Simulation summary

formula & symmetry & case & functional & formation energy per atom [eV per atom] \\
\hline
TiCrAs & P-62m & no spin & r2SCAN & -0.6 \\